{"compound": "wurtzite GaN", "space_group": "P63mc", "system": "(Mn_{Ga} + Cd_{Ga}) complex, charge -1, spin 2, about Cs symmetry, nucleus: Cd with 4 N at 2.17 to 2.22 Å, part of the defect, 3.1 Å from the atom with the most spin", "method": "r²SCAN on HSE06 geometries", "remark": "the isotropic part lacks core polarization", "isotropic part of the hyperfine interaction with cadmium-111 [MHz]": -15.4, "anisotropic ¹¹¹Cd hyperfine coupling constant b (A∥ = a + 2b) [MHz]": 0.27}